Calculated properties

* amorphous SiO2 with 4.1 OH per nm², N atom (in C9H24HfN3; bonded to 2 C and Hf; accepting an H bond from O) of the adsorbed product of the step O-H* + Hf(NEtMe)4 → O-Hf(NEtMe)3* + HNEtMe, coverage 0.69 per nm²: r²SCAN+rVV10 (remark: one small patch, and a learned potential made the glass; the surface is metastable, as it has a lower form; the product may have lower forms) bond length N-C 1.47 Å, bond length N-Hf 2.10 Å, hydrogen-bond length from H to its acceptor (accepted from O) 1.63 Å, height above the adsorbate-free surface's top heavy atom 0.7 Å